Computed values

* LuSc2Ga2N5 [R-3m]: PBEsol minimum optical phonon frequency ω_min at the Γ point (imaginary modes negative) 66.39 cm^-1, orientationally averaged electronic relative permittivity ε_r,∞ 9.478, κ_lat ⊥ c at room temperature 6.357 W/m-K, directionally averaged long-wavelength refractive index 3.079